First-principles data

* SnGe2Se3 (Cm), under +1.5% shear between [001] and [010]: HSEsol calculated E_g 0.33 eV